Calculated properties

crystal, symmetry, case, method, remark, result
amorphous HfO2, -, "reaction Hf-O + NH3 → Hf-NH2 + H-O of one molecule with one Hf-O bond, at one 3.55 Å bond picked for a low transition state, with the attacked Hf bonded to 6 O, and the leaving O to 3 Hf at angles of 85°, 95° and 126° to the bond", PBE0-D3(BJ) on r2SCAN+rVV10 geometries, a learned potential made the glass; the attacked bond doesn't fully break, computed supercell bandgap at the Γ point in the transition state 6.44 eV; computed zone-centre energy gap of the cell at the product geometry 6.38 eV
4H-SiC, -, "complex of a C antisite on the Si site and the C self-interstitial, polytype 4H, total charge Q = -1, local symmetry Cs", PBEsol at r2SCAN's lattice, -, carbon–carbon bond distance (shortest in the defect centre) 1.432 Å
S substituting for one Ti atom at a depth of 4.7 Å in Si-terminated C54 TiSi2(111), -, "shortest axis a, longest axis c, sulfur relaxes out of the lattice site", r2SCAN+rVV10 on rescaled rev-vdW-DF2 geometries, the same calculation in rev-vdW-DF2 missed its lab check on pure metals; the clean surface is partly reconstructed, "incorporation energy of S in place of Ti (vs. gaseous H2S less H2 for S, crystalline Ti for the removed atom) 4.17 eV"
one Cs atom on free-standing graphene with a six-atom hole (one ring), -, where it lands, r2SCAN+rVV10, this method missed its lab check, distance of the atom from the monolayer mid-plane 1.68 Å
"substrate-free ZrO2 film 6 cation layers thick, cut parallel to the (010) plane of the antipolar Pbca crystal", -, "10.1 × 5.3 × 5.1 Å cell setting, -3% equibiaxial strain, adsorbate-free", LDA on r2SCAN+rVV10 geometries, not checked against measurements, "E_surf (mean of both faces, relative to the equally strained crystal) 2.04 J m-2; energy above the unstrained bulk P21/c phase 562.9 meV per cation; energy of the equally strained parent crystal relative to the unstrained bulk monoclinic (P21/c) phase 51.3 meV per cation; size of the vacuum-level shift from one face to the other 0.00 eV"
wurtzite GaN with Sc on 37.5% of the cation sites, -, "stress-free, one quasi-random Ga30Sc18N48 cell, single domain", r2SCAN+rVV10, not checked against measurements, elastic stiffness C11 280 GPa; elastic stiffness C12 142 GPa; elastic stiffness C13 128 GPa; elastic stiffness C33 217 GPa; elastic stiffness C44 76 GPa
subsurface interstitial O under the Si-terminated MnP-type RhSi(011) surface, -, "axes b < a < c, 1.3 O atoms/nm², most stable site 2.15 to 4.3 Å deep", rev-vdW-DF2, "a whole plane shifted sideways, so it may depend on the slab's size", maximum displacement of the host atoms 0.57 Å; energy penalty for host lattice deformation 1.31 eV
O-vacancy defect in low-density a-InGaZnO4 (5.24 g cm⁻³), -, 168-atom model no. 7, HISS, a learned potential made the glass; not checked against measurements, "E_CBM − ε(+2/0), each charge state in its own ground-state site 0.34 eV"
gaseous GaFCl2, -, name: dichlorofluorogallium, binary-encounter-Bethe (BEB) theory on Hartree-Fock orbitals with an ωB97M-V threshold, not checked against measurements, total cross section for ionization by electron impact at 15 eV 0.593 Å²; total cross section for ionization by electron impact at 20 eV 2.56 Å²; total cross section for ionization by electron impact at 30 eV 5.49 Å²; total cross section for ionization by electron impact at 50 eV 8.13 Å²; total cross section for ionization by electron impact at 70 eV 8.89 Å²; total cross section for ionization by electron impact at 100 eV 8.90 Å²
clean Co(0001) surface, -, "surface Co atom (bonded to H and 9 Co; level with the adsorbate-free surface's top heavy atom; one of 3 alike) beside reacted EtSH (split into C2H5S (on Co) and H (on Co)), adsorption density 1.19 nm⁻²", PBEsol ΔSCF on r2SCAN+rVV10 geometries, "its lab check passed, but had no case like this; its calibration, in a metal, may not carry over; other products may be lower; about the mean of a spin-split line", Co 2p3/2 core-level binding energy relative to EF (calibrated against one experimental peak) 778.18 eV
clean W(110) surface, -, "reaction [C5H7O2]* + WCl5 → Cl* + [C5H7O2]WCl4* at a full inhibitor layer of acetylacetone (enol) (bound by Hacac → C5H7O2* + ½ H2; 2.7 per nm²), A = 1.48 nm² per cell", rev-vdW-DF2//r2SCAN+rVV10, "not checked against measurements; from a constrained structure, not a true saddle; the adsorbed precursor is ionized, so this holds only at about one per cell; the top may be a constrained point on the way into the layer", activation barrier from the adsorbed state 1.00 eV
gas-phase reaction TeCl(NiPr2) → TeCl + NiPr2, -, -, ωB97M(2)//PBE0-D3(BJ), not checked against measurements; spin-orbit coupling is treated only roughly, BDE at 298 K 204.8 kJ mol⁻¹
Ga2O3 in the amorphous state, -, "O atom (neighbours Ga at 1.96 Å (which has 5 O), Ga at 1.97 Å (5 O), Ga at 2.01 Å (6 O); 2.62 Å from the defect) at interstitial H (charge -1; as H on metal; nearest metals Ga at 1.5 Å, Ga at 3.0 Å, Ga at 3.1 Å, Ga at 3.1 Å and Ga at 3.2 Å)", r2SCAN meta-GGA, such values missed their lab check; a learned potential made the glass; usually not the lowest form at this charge, ¹⁷O C_Q 4.80 MHz; quadrupole asymmetry parameter η 0.32
reaction Ru(acac)3* → Ru(CH3C(O)CHC(CH2)O)(acac)2* + H* on Ru(0001) precovered with 12.6 Si per nm², -, "1.59 nm² cell, acac: acetylacetonate", harmonic transition-state theory on rev-vdW-DF2, "this method missed its lab check on clean surfaces' barriers; the layer has a lower arrangement that the search missed; the barrier may be far too high, as the path may not begin at the reactant's lowest pose; the surface itself rearranges; the layer rearranges into a lower form than its reference; the search may have missed a lower arrangement of the layer; only an estimate, as no saddle converged; may be too fast, as any rise to the separated fragments isn't counted", log10 of the probability of reaction per surface impingement from the gas at 300 °C -2.6
w-AlN:Sc with Sc at 25% of cation sites, -, "zero stress, one Al36Sc12N48 SQS supercell, coherent switching path through the planar layered-hexagonal structure", r2SCAN meta-GGA, not checked against measurements, polarization switching barrier 126.8 meV per formula unit; total energy change on polarization reversal with the dopant configuration frozen 4.0 meV per formula unit
"β-Si3N4(0001) with 6.0 OH and 6.0 NH per nm², carrying the product of Mo(CO)6 → Mo(CO)5* + CO", -, "reaction Mo(CO)5* + H2 → Mo(CO)5(H2) (which leaves the surface), A = 1.50 nm² per cell", r2SCAN+rVV10, not checked against measurements; the slab has a lower form, "final-state energy with products adsorbed, relative to reactants at infinite separation -0.06 eV; overall energy change of reaction from isolated reactants to isolated products 0.51 eV; energy of desorption of the volatile product 0.57 eV"
gas-phase ion-pair formation e⁻ + MoO2Cl2(NHMe2) → MoO2Cl2⁻ + HNMe2⁺ + e⁻, -, -, PBE0-D3(BJ)//ωB97X-D3(BJ), not checked against measurements, "Eth (thermochemical, 0 K) 6.36 eV"
Mo3Al, Pm-3n, "bound F–vacancy pair, with the vacancy on the Al site,, Al vacancy creation plus F insertion beside 5 Mo, chemical potentials set by F2 gas and pure aluminum", RPBE on rescaled r2SCAN geometries, not checked against measurements, energy of solution ΔE_sol (ZPE not included) 2.57 eV; ZPE-corrected solution energy (ZPE from r2SCAN) 2.60 eV
"hydroxylated ZnO (wurtzite) (0001), 5.6 bridging OH/nm^2", -, "reaction O-H* + Zr(NMe2)4 → O-Zr(NMe2)3* + HNMe2 (first ligand exchange), A = 1.08 nm² per surface cell", r2SCAN+rVV10, not checked against measurements; other bonds change too; the polar slab has an unscreened field, "reaction energy after desorption of the gaseous product, relative to the separated reactants -3.11 eV; reaction energy excluding product desorption (separated reactants to adsorbed products) -3.47 eV; energy required to desorb the gaseous product 0.36 eV"
alpha-Al2O3, R-3c, "complex of a Mg-on-Al substitution and interstitial H, charge 0, C1 symmetry, local vibrational mode: the 2nd highest of 3, a bend or wag of H across its bond to O", r2SCAN meta-GGA, -, kinetic energy distribution (KED) fraction for the H atom in the defect 0.96; angle of the mode eigenvector to the crystallographic c axis at the defect's hydrogen atom 59 °
"Si3Ge:Te (P-4m2, 4.17% of Si sites, [Te] = 1.5×10²¹ cm⁻³)", -, "ordered alloy, periodic array of neutral dopants, site beside 2 Si and 2 Ge, at the undoped r2SCAN lattice, site symmetry mm2, no spin-orbit coupling", r2SCAN meta-GGA, "not checked against measurements; another form is close in energy, and other methods may prefer it", number of free electrons per dopant atom 2
low-cristobalite SiO2 (101) facet terminated by single silanols at 4.9/nm², -, "surface O atom (bonded to H and Si, and to Hf of the adsorbate; 0.2 Å below the adsorbate-free surface's top heavy atom) beside the adsorbed product of the step In-O-H* + HfCl4 → In-O-HfCl3* + HCl (earlier: InMe3 binds at O-H and loses Me as CH4, then H2O replaces the grafted group's Me with OH, releasing CH4 (twice)), adsorption density 0.61 nm⁻²", r2SCAN ΔSCF on r2SCAN+rVV10 geometries, "its lab check passed, but had no case like this; the product may have lower forms", "O 1s core ionization energy (relative to the vacuum level of the surface with no adsorbate, calibrated using one experimental peak) 539.60 eV; O 1s relative binding energy (substrate line set to zero) 1.62 eV; initial-state contribution to the O 1s core-level shift relative to the substrate peak 1.67 eV; final-state contribution to the O 1s core-level shift relative to the substrate peak -0.05 eV"
"Ca–Sn pair (neutral atoms, isolated)", -, "ΔE = E_pair − ΣE_atom, lowest electronic state identified", scalar-relativistic CCSD(T), not checked against measurements, E_int at R = 2.2 Å 2.129 eV; E_int at R = 2.4 Å 0.393 eV; E_int at R = 2.6 Å -0.518 eV
SnF4(001) facet, -, "reaction Sn* + 4 F* + 2 Hacac(g) → Sn vacancy + SnF2(acac)2(g) + 2 HF(g) at a top Sn atom (originally bonded to 6 F), surface area of 1.65 nm² per cell", rev-vdW-DF2//r2SCAN+rVV10, r2SCAN+rVV10 missed its lab check on which materials etch, net reaction energy per atom removed 2.52 eV